DFT results

| formula | space group | case | theory | remark | result |
|---|---|---|---|---|---|
| Ba2MgSe2F2 | P-4m2, tetragonal | fixed Ba2CdSe2F2 cell | SevenNet-0+D3(BJ) (machine-learned potential) | - | isotropic shear modulus μ (Hill approximation) 22.03 GPa; E_Hill 56.74 GPa; c11 82.37 GPa; c12 21.31 GPa; c13 33.13 GPa; c33 62.28 GPa |
| Ta2Se3 | P21/m, monoclinic | biaxially strained by -1.5% in the (001) plane | DFT (PBEsol) | - | volume 19.0 Å^3/atom |
| La3YIn4 | P4/mmm | +4.5% uniaxial strain along [100] | revTPSS | - | computed E_gap 0.00 eV |
| CoPd2PtGe8 | C2, monoclinic | - | r2SCAN meta-GGA | - | volume 16.5 Å^3/atom |
| ScZr5N6 | C2/m, monoclinic | at a pressure of 4 GPa | DFT (PBEsol) | - | density of states within about 0.4 eV of the Fermi energy 0.280 states/eV per atom |
| A15 V3Pt | - | biaxially strained by +1% in the (001) plane | r2SCAN meta-GGA | - | calculated density 10.38 g cm⁻³; mean NN distance 2.465 Å; distance from platinum to the closest atom in its first coordination shell 2.671 Å; maximum distance from Pt to its first-shell neighbors 2.701 Å; lattice strain Δd/d0 of the (001) planes -0.619 % |
| Mn2NiIn3 | P4/mmm, tetragonal | - | PBEsol+SOC | - | magnetization M 1.09 μ_B/atom |
| C2H4O2SSe | Pc | at 1.5 GPa | PET-OMat-S+D3(BJ) (machine-learned potential) | without LO-TO splitting | maximum zone-center phonon frequency (no LO-TO splitting) 3141 1/cm |
| NbLi7 | Fm-3m, cubic | - | WC | - | volume 18.0 Å^3/atom |
| MgBe4SSe4 | R3m, rhombohedral | - | TPSS | - | volume 18.5 Å^3/atom |
| RbAgSiH6 | P312, trigonal | - | r2SCAN meta-GGA | - | hole effective mass (harmonic mean over directions) 0.746 m_0 |
| Zr2Nb2Si3 | C2/m, monoclinic | - | HSE06 hybrid DFT | - | volume 17.8 Å^3/atom |
| SrHfSb2O8 | P-3, trigonal | fixed SrHfP2O8 cell | DFT (PBEsol) | - | strong-absorption onset (α = 10 μm⁻¹) 3.235 eV; reflectance at 589 nm 15.09 %; optical constant n at 589 nm 2.271; extinction coefficient at 589 nm 0.001; optical constant n at 193 nm 2.456; extinction coefficient at 193 nm 0.835 |
| AZTS (Ag2ZnSnS4) | Ama2, orthorhombic | - | r2SCAN50 | doubtful: it includes the strain energy of another functional's geometry | relative energy E_rel (reference: I-42m ordering) 14.10 meV atom⁻¹ |
| Ba3VN3 | Cmcm, orthorhombic | fixed Sr3VN3 cell | r2SCAN meta-GGA | - | density of states within about 0.4 eV of the Fermi energy 0.166 states/eV per atom |
| ZrMo3S8 | Imm2, orthorhombic | biaxially strained by -1% in the (010) plane | r2SCAN+D3(BJ) | doubtful: the average over energy may be far from the value at the Fermi level itself, and can even change the other way | density of states within about 0.4 eV of the Fermi energy 0.258 states/eV per atom |
| Cu8Ga | I4/mmm, tetragonal | +1% [001] uniaxial strain | r2SCAN meta-GGA | - | cell length a 7.597 Å; lattice parameter c 3.684 Å; calculated density 9.030 g cm⁻³; mean NN distance 2.516 Å; distance from copper to the closest atom in its first coordination shell 2.504 Å; maximum distance from Cu to its first-shell neighbors 2.580 Å |
| W3ReO12 | I4mm, tetragonal | - | SevenNet-l3i5 (machine-learned potential) | doubtful | lowest optical phonon frequency at Γ (imaginary shown as negative) 26.21 1/cm |
| ordered Cd0.8Zn0.2S | I-4m2, tetragonal | biaxially strained by -1.6% in the (001) plane | DFT (PBEsol) | - | strong-absorption onset (α = 10 μm⁻¹) 2.748 eV; reflectance at 589 nm 21.41 %; optical constant n at 589 nm 2.692; optical constant n at 193 nm 2.119; extinction coefficient at 193 nm 1.839 |
| GaSeF | P63mc | - | HSE06 hybrid DFT | - | volume 15.9 Å^3/atom |
| Ag2SnBiTe4 | Cmmm, orthorhombic | - | DFT (PBEsol) | - | volume 27.8 Å^3/atom |
| MgNi2O5 | Cmcm | spins alternating (110) planes | DFT (PBEsol) | - | magnetization M 0.00 μ_B/atom |
| Ti6Nb3FeIr2 | Cmmm, orthorhombic | - | PET-OMat-S (machine-learned potential) | without LO-TO splitting | maximum zone-center phonon frequency (no LO-TO splitting) 275 1/cm |
| Ba5SSe4 | Immm | - | DFT (PBEsol) | - | hole effective mass (harmonic mean over directions) 0.479 m_0 |